Calculated properties

Cu (Fm-3m), free-standing 1.07 nm thick (100) film, 6 atomic layers, with 7.8 F atoms/nm² adsorbed in an ordered layer on the top face, 300 K, current along [011], by projection on atomic spheres by r²SCAN -> relative contribution of atomic layer 6 from the top to the ballistic conductance 15.9 %
PtAl (P213), free-standing 1.18 nm diameter [111] nanowire, 64 atoms per repeat, as Al32Pt32, 300 K, current along the wire, by projection on atomic spheres by r²SCAN (remark: the k-mesh may miscount a channel) -> fraction of the ballistic conductance carried by undercoordinated atoms 70.0 %
MoP (P-6m2, hexagonal), freestanding 3.02-nm-thick (0001)-oriented thin film, 19 atomic layers, Mo-terminated on both sides, T = 300 K, transport along [11-20], projected onto atomic spheres by r²SCAN -> ballistic conductance projected onto layer 7 from the top (Mo), normalised to the total 8.2 %, ballistic conductance projected onto layer 8 from the top (P), normalised to the total 0.5 %, ballistic conductance projected onto layer 9 from the top (Mo), normalised to the total 7.9 %, ballistic conductance projected onto layer 10 from the top (P), normalised to the total 0.5 %
TiSi2 (Fddd, orthorhombic), freestanding 1.07-nm-thick (001)-oriented thin film, a shortest and c longest, 5 atomic planes, 5.1 F adatoms per nm² in an ordered array on the upper surface, 300 K, current ∥ [1-10], atomic-sphere projection by r²SCAN -> proportion of the total ballistic conductance G_bal in the fluorine adlayer 1.1 %, fraction of the ballistic conductance carried by layer 1 from the top (Ti/Si) 16.0 %, fraction of the ballistic conductance carried by layer 2 from the top (Ti/Si) 17.9 %, fraction of the ballistic conductance carried by layer 3 from the top (Ti/Si) 18.1 %, fraction of the ballistic conductance carried by layer 4 from the top (Ti/Si) 15.8 %, fraction of the ballistic conductance carried by layer 5 from the top (Ti/Si) 31.1 %